Ra2AsPH2 in Pm, #6 | DSH | calculated electronic band gap: 2.05 eV
LiLuS2 in P-3m1, #164 | DFT (r2SCAN) | volume per atom: 19.6 Å^3/atom
Ca2HgSi in Fm-3m, #225 | DFT (r2SCAN) (remark: without LO-TO splitting) | highest-frequency Γ mode without LO–TO splitting: 186 1/cm
BaScGeF in P4/nmm, #129, (110)-plane biaxial strain: +2%, cell clamped out of plane | hybrid DFT (HSE06) | calculated Eg^dir: 1.395 eV
TaNbCuAl3 in R3m, #160 | DFT (r2SCAN) (remark: without LO-TO splitting) | highest-frequency Γ mode without LO–TO splitting: 548 1/cm
ordered Sr0.5Ca0.5S3 in P-4, #81 | DFT (LDA) | ΔE_mix vs. P-421m SrS3 and P-421m CaS3: 1.772 meV/atom
HgP2 in P6_3/mmc, #194, under 4 GPa pressure | r²SCAN+D3(BJ) | DOS within ~0.2 eV of EF: 0.130 states/eV per atom
Al4BAs3Sb2 in Cm | HSEsol+SOC | volume per atom: 22.7 Å^3/atom